gas-phase dissociative electron attachment e⁻ + SnCl3(NEtMe) → SnCl3 + NEtMe⁻
functional: PBE0-D3(BJ)//ωB97X-D3(BJ)
remark: not checked against measurements
E_th (thermochemical, 0 K): 1.84 eV